ordered Zr$_{0.5}$Hf$_{0.5}$SiBi (P4mm, no. 99) by DFT (PBEsol) => density of states within about 0.4 eV of the Fermi level 0.391 states/eV per atom
RhNiAl2 (P4/mmm) by hybrid DFT (HSE06) => density of states within about 0.4 eV of the Fermi level 0.275 states/eV per atom, shear modulus (Hill average) 89.41 GPa, Young's modulus (Hill average) 231.9 GPa, elastic constant C11 301.9 GPa, elastic constant C12 114.6 GPa, elastic constant C13 164.1 GPa
ordered Y$_{4}$BiTe$_{1.5}$S$_{1.5}$ (C2/m, no. 12) by OFR2 => density of states within about 0.4 eV of the Fermi level 0.420 states/eV per atom
Ba$_{4}$Pd$_{3}$Cu (Pmm2, no. 25) by r2SCAN+rVV10 => density of states within about 0.4 eV of the Fermi level 0.459 states/eV per atom
BaMg$_{4}$In$_{8}$ (C2/m, no. 12), neutral v$_\text{In}$ defect (site 1 of 4), 26-atom supercell by MS-B86bl => density of states within about 0.4 eV of the Fermi level 0.423 states/eV per atom
HoCr$_{6}$Ge$_{6}$ (P6/mmm, no. 191), Si$_\text{Ge}$ defect (site 2 of 3), doped with 16.7% silicon by BEEF-vdW => density of states within about 0.4 eV of the Fermi level 0.969 states/eV per atom, spin polarisation near the Fermi level -20.51 %, net spin moment of the cell 3.837 μB, largest spin moment on one atom 3.544 μB
Pt2CuAl (P4/mmm), Ga substituting for Cu, 1 in 8 by rev-vdW-DF2 => density of states within about 0.4 eV of the Fermi level 0.217 states/eV per atom
orthorhombic MnAl$_{6}$, Ge$_\text{Mn}$ defect, 1/6 substitution by DFT-LDA => density of states within about 0.4 eV of the Fermi level 0.384 states/eV per atom
CoAl2 (P4/mmm), Pb substituting for Al, 1 in 16 by DFT-LDA => density of states within about 0.4 eV of the Fermi level 0.497 states/eV per atom
Y$_{8}$RuCu$_{2}$ (C2/m, no. 12) by WC => density of states within about 0.4 eV of the Fermi level 0.883 states/eV per atom
Ca$_{3}$LaAl$_{8}$ (R3m, no. 160), Ta$_\text{Ca}$ defect (next to 12 Al, 3 Ca and 1 La), doped with 8.33% tantalum by DFT (PBEsol) => density of states within about 0.4 eV of the Fermi level 0.512 states/eV per atom
Ti$_{6}$MoCu (I4/mmm, no. 139), neutral v$_\text{Mo}$ defect, 32-atom supercell by DFT (r2SCAN) => density of states within about 0.4 eV of the Fermi level 1.268 states/eV per atom
NbCr$_{6}$Sn$_{3}$Ge$_{3}$ (P3m1, no. 156) by SCAN => density of states within about 0.4 eV of the Fermi level 0.930 states/eV per atom
L21 ScPd$_{2}$In, Pt$_\text{Pd}$ defect, 1/16 substitution by optB88-vdW => density of states within about 0.4 eV of the Fermi level 0.537 states/eV per atom
Ti$_{4}$As$_{3}$ (I$\bar{4}$3d, no. 220) by DFT-LDA => density of states within about 0.4 eV of the Fermi level 0.829 states/eV per atom
Ba$_{8}$Pd$_{3}$P (R$\bar{3}$m, no. 166) by v2-sregTM => density of states within about 0.4 eV of the Fermi level 0.833 states/eV per atom
BaPtIrGe$_{2}$ (I$\bar{4}$m2, no. 119), neutral Ir$_\text{i}$ defect, 25-atom supercell by DFT (r2SCAN) => density of states within about 0.4 eV of the Fermi level 0.334 states/eV per atom
IrSn (Cmcm, no. 63) by BEEF-vdW => density of states within about 0.4 eV of the Fermi level 0.453 states/eV per atom
Ni$_{2}$AlO$_{4}$ (I4$_{1}$/amd, no. 141), Zn$_\text{Al}$ defect, 1/4 substitution by hybrid DFT (HSE06) (remark: doubtful: the run may have ended in a false, metastable or unconverged electronic or spin state) => density of states within about 0.4 eV of the Fermi level 0.089 states/eV per atom, largest spin moment on one atom 1.541 μB
W$_{9}$NiSi$_{6}$ (C2, no. 5), neutral v$_\text{Si}$ defect (next to 2 Si and 8 W), 32-atom supercell by DFT (r2SCAN) => density of states within about 0.4 eV of the Fermi level 0.456 states/eV per atom
Ba2Sr2Zn (I4/mmm) by MS-B86bl => density of states within about 0.4 eV of the Fermi level 1.109 states/eV per atom
LaFe$_{3}$Ge$_{2}$ (P6$_{3}$/mmc, no. 194), neutral La$_\text{Fe}$ defect (7-fold site), 36-atom supercell by DFT (PBEsol) => density of states within about 0.4 eV of the Fermi level 0.789 states/eV per atom, spin polarisation near the Fermi level -11.00 %, largest spin moment on one atom 2.473 μB
Hf3Zr2Se7Te3 (P3m1), P substituting for Se (site 6 of 7), 1 in 21 by HSE06+D3(BJ) => density of states within about 0.4 eV of the Fermi level 0.112 states/eV per atom
TiIr$_{2}$ (C2/m, no. 12), Pt$_\text{Ir}$ defect (next to 7 Ir and 5 Ti), 1/24 substitution by hybrid DFT (HSE06) => density of states within about 0.4 eV of the Fermi level 0.358 states/eV per atom